First-principles data

Within HSE06 hybrid DFT, orthorhombic BaBr2 (Pnma) (on the r2SCAN+rVV10 structure) is found to have a theoretical band gap of 5.3 eV.